[ωB97X-D3(BJ)] homogeneous gas reaction in which Rh(CH2CHCH2)3 and Zn(C2H5)2 swap ligands to yield Rh(CH2CHCH2)2(C2H5) and Zn(CH2CHCH2)(C2H5): length of the newly formed Rh–C bond in the first product = 2.03 Å, Mayer bond order between the newly bonded Rh and C atoms in the first product = 0.96, Hirshfeld atomic charge of rhodium in product 1 = 0.37 e, d(Zn–C) of the new bond in the second product = 1.96 Å, Mayer bond order of the second product's new zinc–carbon bond = 1.02, Hirshfeld atomic charge of Zn in the second reaction product = 0.49 e
[ωB97X-D3(BJ)] the product complex of the gas-phase protolysis Rh(CH2CHCH2)(CO)2 + CH3CH2OH → Rh(CH3CH2O)(CO)2 + CH3CHCH2, singlet: rhodium–carbon distance for the bond that the reaction cleaves = 2.29 Å, Mayer bond order of the reaction's scissile Rh–C bond = 0.81, hydrogen–oxygen distance for the bond that the reaction cleaves = 4.27 Å, Mayer bond order of the reaction's scissile H–O bond = 0.00, d(Rh–O) for the bond formed by the reaction = 1.96 Å, Mayer bond order (MBO) of the Rh–O bond created during the reaction = 0.59
[ωB97X-D3(BJ)] product complex of the gas-phase protolysis Rh(EtCp)(CO)2 + PH3 → Rh(PH2)(CO)2 + EtCpH, singlet; EtCpH: 1-ethylcyclopentadiene: rhodium–carbon distance for the bond that the reaction cleaves = 2.15 Å, Mayer bond order of the reaction's scissile Rh–C bond = 2.16, hydrogen–phosphorus distance for the bond that the reaction cleaves = 2.73 Å, Mayer bond order of the reaction's scissile H–P bond = 0.00, d(Rh–P) for the bond formed by the reaction = 2.42 Å, Mayer bond order (MBO) of the Rh–P bond created during the reaction = 0.84
[ωB97X-D3(BJ)] transition state of the gas-phase protolysis Rh(C2H4)2Cp + CH3CH2OH → Rh(CH3CH2O)(C2H4)2 + CpH, singlet pathway: length of the breaking Rh–C bond = 2.39 Å, order of the breaking rhodium-carbon bond from Mayer analysis = 0.64, length of the breaking H–O bond = 1.44 Å, order of the breaking hydrogen-oxygen bond from Mayer analysis = 0.22, length of the developing rhodium–oxygen bond = 2.03 Å, Mayer bond order of the incipient Rh···O bond = 0.46